r²SCAN predicts that Sc$_2$RuPt$_3$Si$_4$ (P$\bar{4}$m2) has a bulk modulus of 182 GPa.